Simulation summary

Within DFT-r2SCAN, a single S atom inserted into amorphous WN (mean over cells) (remark: not checked against measurements; the glass itself settled at a site, which makes this unsure; a most stable site has a host atom moved to another place, and a lower one may have been missed; a learned potential made the glass) is found to have a zero-point correction to the solution energy at the most stable site (from triplet S2 gas) of 0.04 eV.